CsNb16V9Cr12Si6Sb2 in P-6m2 / r2SCAN / surface energy of the most stable facet and termination: 0.20 J/m² / work function of the most stable termination of the lowest-energy surface: 2.22 eV
AgAlS2 (silver aluminum sulfide) in Pna21, non-spin-polarized / r2SCAN+rVV10 / formation energy per atom: -0.90 eV/atom
Ge3Si5 in P-3m1 / HSE06 / calculated electronic band gap: 0.47 eV
copper cadmium zinc telluride CuCdZnTe3 in Cm, (312) surface plane / r2SCAN+rVV10 / E_surf: 0.47 J/m²
sodium strontium tin selenide NaSrSnSe in F-43m / r2SCAN / shear modulus G: 10 GPa / Young's modulus: 27 GPa
TiVCo2SnBi in P-4m2, (201) surface, no spin / r2SCAN (remark: may be polar) / E_surf: 1.91 J/m²
KSr16Bi7Sc7IO48 in P-1 / HSE06 / calculated electronic band gap: 3.59 eV
Mg2Co5SiB2 (111) surface in P4/mbm, non-spin-polarized / r2SCAN / E_surf: 2.70 J/m²
Ta8AsS in C2/m / r2SCAN / cell volume per atom: 17.6 Å³/atom
PbRh4O8 in R-3m, (0001) surface / RPBE / ΔE_O (RPBE): 2.99 eV / ΔE_Cl (RPBE): -0.26 eV / ΔE_O* − ΔE_Cl* (RPBE): 3.25 eV
rubidium iron oxide RbFeO3 in Pnma / r2SCAN / largest atom-resolved magnetic moment: 1.82 μ_B / saturation magnetic polarisation J_s: 0.00 T / ferromagnetic stabilization energy relative to the lowest competing magnetic order: -89 meV per magnetic atom
Rh3Ir3GeAs3 in P-6m2 / r2SCAN / cell volume per atom: 16.6 Å³/atom
Y2AlThN4H in I4/mcm, (112) surface / r2SCAN / ionization potential (IP): 4.38 eV
Sn2(BF4)F3 in Pnma / TASK / calculated electronic band gap: 6.32 eV
ordered Hf2.5Zr0.5S4 in Pm / r2SCAN / bulk elastic modulus: 102 GPa
Pd8Au7In3 intermetallic in Cmmm, (110) surface plane / r2SCAN+rVV10 / E_surf: 1.65 J/m²